Task: estimate the RPBE//r²SCAN+rVV10 result for the etch step (*N)3SiF + HF(g) → (*N)2SiF2 + *NH (HF breaking the Si-N back bond) on amorphous Si<sub>3</sub>N<sub>4</sub> functionalized with NH<sub>2</sub> (4.3/nm²) and NH (4.3/nm²) (at the Si that starts bonded to F at 1.60, N at 1.73, N at 1.76 and N at 1.78 Å, whose 1.78 Å bond breaks, 1.16 nm² cell) (remark: not checked against measurements; one patch of a glass that a learned potential made; one site of one small amorphous model; the surface is metastable, as it has a lower form).
Answer: binding energy of the reactant to the surface (negative if bound) -0.43 eV